Calculated properties

Within r2SCAN+rVV10, Ra2Cu2PuSe5 in C2/m is found to have an avg. Bader vol. (Ra) of 30.3 Å³, an avg. Bader vol. (Cu) of 14.6 Å³, an avg. Bader vol. (Pu) of 20.1 Å³ and an avg. Bader vol. (Se) of 31.8 Å³.
Within DFT-r2SCAN, Ti2Cu3Al in P63/mmc is found to have an avg. Bader vol. (Ti) of 12.0 Å³, an avg. Bader vol. (Cu) of 16.5 Å³ and an avg. Bader vol. (Al) of 10.0 Å³.
RhB in P63/mmc was studied in DFT-r2SCAN, where its avg. Bader vol. (Rh) equals 13.6 Å³ and its avg. Bader vol. (B) equals 6.6 Å³.
Ag2CuGeSe4 in I-4 was studied in DFT-r2SCAN, where its avg. Bader vol. (Ag) equals 22.8 Å³, its avg. Bader vol. (Cu) equals 14.9 Å³, its avg. Bader vol. (Ge) equals 16.5 Å³ and its avg. Bader vol. (Se) equals 28.7 Å³.
Hf5Ge4 in Pnma was studied in DFT-r2SCAN, where its avg. Bader vol. (Hf) equals 15.3 Å³ and its avg. Bader vol. (Ge) equals 22.7 Å³.
Ta3Fe in Pm-3n was studied in DFT-r2SCAN, where its avg. Bader vol. (Ta) equals 16.7 Å³ and its avg. Bader vol. (Fe) equals 15.7 Å³.
Within DFT-r2SCAN, RaGaAlO4 in P321 is found to have an avg. Bader vol. (Ra) of 29.3 Å³, an avg. Bader vol. (Ga) of 8.9 Å³, an avg. Bader vol. (Al) of 3.5 Å³ and an avg. Bader vol. (O) of 17.2 Å³.
SrPtP2 in P2/m was studied in DFT-r2SCAN, where its avg. Bader vol. (Sr) equals 18.7 Å³, its avg. Bader vol. (Pt) equals 24.9 Å³ and its avg. Bader vol. (P) equals 21.7 Å³.
Within DFT-r2SCAN, Ca2PdGa12 in P4/mmm is found to have an avg. Bader vol. (Ca) of 14.6 Å³, an avg. Bader vol. (Pd) of 20.1 Å³ and an avg. Bader vol. (Ga) of 20.0 Å³.
Within DFT-r2SCAN, In5GaSn2 in Pbam is found to have an avg. Bader vol. (In) of 25.7 Å³, an avg. Bader vol. (Ga) of 20.7 Å³ and an avg. Bader vol. (Sn) of 27.7 Å³.
Within r2SCAN+U, YPuO4 in P4/mmm is found to have an avg. Bader vol. (Y) of 11.7 Å³, an avg. Bader vol. (Pu) of 14.1 Å³ and an avg. Bader vol. (O) of 12.3 Å³.
Within DFT-r2SCAN, ScPdAl in P-62m is found to have an avg. Bader vol. (Sc) of 11.1 Å³, an avg. Bader vol. (Pd) of 28.2 Å³ and an avg. Bader vol. (Al) of 13.1 Å³.